Calculated properties

Si$_{3}$C [P$\bar{6}$m2], (11$\bar{2}$0) slab, d$_{slab}$ = 6.8 Å / r²SCAN / average nearest-neighbor distance 2.020 Å / film thickness t from the outermost nuclear positions 6.603 Å / shortest interatomic contact 1.371 Å
Ni$_{5}$FeMn$_{4}$ [P4/mmm], (101) slab, d$_{slab}$ = 10.7 Å / r²SCAN / average nearest-neighbor distance 2.461 Å / film thickness t from the outermost nuclear positions 10.79 Å / shortest interatomic contact 2.402 Å